Calculated properties

When K2PdSe2 [Immm, orthorhombic] is calculated with optB86b-vdW, the calculated electronic band gap is 0.76 eV.